Simulation summary

Rb3Mn2F9 (space group No. 5)
functional: r²SCAN+U+rVV10
remark: the magnetic order is undecided
largest atomic moment: 3.23 μB
magnetisation: 0.44 T
lead of parallel spins over the best other order: 0.0 meV per magnetic atom

LiB (space group P63/mmc)
functional: r2SCAN
density: 1.36 g/cm³
cohesive energy: 4.09 eV/atom
states at Fermi level: 0.17 per eV per atom